Computed values

At the DFT (r2SCAN) level, SrZnAl₃ intermetallic (space group #107) shows a real part ε1 of the complex permittivity for 633 nm light of 3.6 and an ε2 at 633 nm of 29.
According to DFT (r2SCAN), ZrPt6Ga (space group P4/mmm) has a real part ε1 of the complex permittivity for 633 nm light of 4.4 and an ε2 at 633 nm of 30.
At the DFT (r2SCAN) level, Pd₂Pt₂Cu₃ intermetallic (space group #12) shows a real part ε1 of the complex permittivity for 633 nm light of -13 and an ε2 at 633 nm of 20.
At the DFT (r2SCAN) level, Ca3Ni4B4N3 (space group I4/mmm) shows a real part ε1 of the complex permittivity for 633 nm light of 4.5 and an ε2 at 633 nm of 12.
According to DFT (r2SCAN), Zr₅C₄O (space group #71) has a real part ε1 of the complex permittivity for 633 nm light of 2.5 and an ε2 at 633 nm of 5.7.
At the r2SCAN+rVV10 level, actinium iridium telluride (Ac₂IrTe) (space group #166) shows a real part ε1 of the complex permittivity for 633 nm light of 8.2 and an ε2 at 633 nm of 12.
According to DFT (r2SCAN), HfPd9Al2 (space group P4/mmm) has a real part ε1 of the complex permittivity for 633 nm light of 7.1 and an ε2 at 633 nm of 30.
According to DFT (r2SCAN), Ni6GaAl5 (space group Cmmm) has a real part ε1 of the complex permittivity for 633 nm light of 1.3 and an ε2 at 633 nm of 6.2.
According to DFT (r2SCAN), Ta₈Ir intermetallic (space group #139) has a real part ε1 of the complex permittivity for 633 nm light of -5.8 and an ε2 at 633 nm of 24.
At the DFT (r2SCAN) level, lanthanum palladium germanide (La₂Pd₆Ge) (space group #166) shows a real part ε1 of the complex permittivity for 633 nm light of 5.0 and an ε2 at 633 nm of 17.
At the DFT (r2SCAN) level, Ti₂Ni₄Ga₃ intermetallic (space group #12) shows a real part ε1 of the complex permittivity for 633 nm light of 11 and an ε2 at 633 nm of 20.
According to DFT (r2SCAN), YPtAl₃ intermetallic (space group #62) has a real part ε1 of the complex permittivity for 633 nm light of 1.6 and an ε2 at 633 nm of 20.
According to DFT (r2SCAN), La₂Ir₂Ag intermetallic (space group #71) has a real part ε1 of the complex permittivity for 633 nm light of 0.59 and an ε2 at 633 nm of 16.
According to DFT (r2SCAN), barium palladium silicide (BaPd₂Si₄) (space group #139) has a real part ε1 of the complex permittivity for 633 nm light of -8.6 and an ε2 at 633 nm of 14.
At the DFT (r2SCAN) level, Ca3Pt4Al7 (space group C2/m) shows a real part ε1 of the complex permittivity for 633 nm light of -11 and an ε2 at 633 nm of 17.
According to DFT (r2SCAN), magnesium palladium arsenide (MgPd₆As₂) (space group #12) has a real part ε1 of the complex permittivity for 633 nm light of -4.2 and an ε2 at 633 nm of 13.
According to DFT (r2SCAN), HfTiRu intermetallic (space group #38) has a real part ε1 of the complex permittivity for 633 nm light of 2.9 and an ε2 at 633 nm of 29.
According to DFT (r2SCAN), Sc₂Ir₂Zn intermetallic (space group #71) has a real part ε1 of the complex permittivity for 633 nm light of 2.3 and an ε2 at 633 nm of 16.
According to DFT (r2SCAN), MgCuAl intermetallic (space group #38) has a real part ε1 of the complex permittivity for 633 nm light of -22 and an ε2 at 633 nm of 31.
According to DFT (r2SCAN), ScIn₂ intermetallic (space group #65) has a real part ε1 of the complex permittivity for 633 nm light of -5.9 and an ε2 at 633 nm of 27.
At the DFT (r2SCAN) level, CaNi₅ intermetallic (space group #74) shows a real part ε1 of the complex permittivity for 633 nm light of -8.3 and an ε2 at 633 nm of 20.
According to DFT (r2SCAN), Ti4NiC2 (space group Cmcm) has a real part ε1 of the complex permittivity for 633 nm light of 2.9 and an ε2 at 633 nm of 14.
At the DFT (r2SCAN) level, Zr₃Ru₂In intermetallic (space group #123) shows a real part ε1 of the complex permittivity for 633 nm light of 1.9 and an ε2 at 633 nm of 27.
According to DFT (r2SCAN), Sc₄Ir₃In intermetallic (space group #123) has a real part ε1 of the complex permittivity for 633 nm light of -3.5 and an ε2 at 633 nm of 10.